DFT results

compound  symmetry  system  method  remark  effective mass of electrons [m_0]
Cs$_{3}$TlPb$_{4}$Br$_{12}$  Pm  -  PBE  -  0.64
Sc$_{3}$Al$_{2}$InN$_{6}$  Cm  -  optB86b-vdW  -  0.55
SiGeN$_{2}$O  Cc  -  WC  -  0.43
AlGa3As3Sb  Pmm2  -  PBEsol  doubtful  0.04
YGaO3  R-3c  -  PW91  -  0.51
In2SeS  P63mc  sheet, 1 layer  r²SCAN+D3(BJ)  -  0.23
SnPbGe$_{2}$Se$_{4}$  Pm  -  LDA  doubtful  0.20
Ga$_{2}$AlP$_{2}$As  P3m1  -  r²SCAN  -  0.37
ordered BiSeI$_{0.25}$Br$_{0.75}$  Pm  -  rev-vdW-DF2  -  0.31
PbO  Pmn21  sheet, 1 layer  PBE+D3(BJ)  -  0.33
CaSnGeO$_{5}$  C2/c  -  LDA  -  0.35
rhombohedral bismuth selenide  R$\bar{3}$m  nanosheet, layer number N = 1  LDA  -  0.10
YScTa$_{2}$O$_{8}$  P2  -  LDA  -  2.60
WMoTe4  Pmma  sheet, 2 layers  vdW-DF  -  0.47
ordered Sc$_{0.4}$In$_{0.2}$Ga$_{0.4}$N  Cm  -  PBE  -  0.20
LaVN$_{2}$F$_{2}$  Imma  -  PBE  -  1.80
Mg3Zn2O5  C2/m  -  r²SCAN  -  0.31
Cd$_{3}$Br$_{4}$Cl$_{2}$  P$\bar{1}$  nanosheet, 2-layer stack  LDA  -  0.54
sulvanite Cu3NbSe4  P-43m  -  PBEsol  -  1.04
thallium(I) oxide  R$\bar{3}$m  -  r²SCAN  -  0.17
BaSrHf2O6  I-42m  -  PBE  -  0.63
lead tetrafluoride  I4/mmm  nanosheet, 3-layer stack  r²SCAN+D3(BJ)  -  0.76
ordered GeS$_{0.5}$Te$_{0.125}$Se$_{0.375}$  Cm  -  GLLB-SC  -  0.31
Sn2Ge2Te3S3  P21  -  GLLB-SC  -  0.45